DFT results

[r²SCAN on HSE06 geometries] β-Si3N4, Si-site Hf (HfSi), charge -1, spin 1/2, about Cs symmetry, nucleus: N with 3 Si at 1.72 to 1.76 Å, 3.19 Å from the atom with the most spin (remark: in a test radical the isotropic part was over 25% off the all-electron value): a_iso(¹⁴N) = 37.5 MHz, ¹⁴N dipolar HFCC A_dip (A∥ = A_iso + 2A_dip) = 1.92 MHz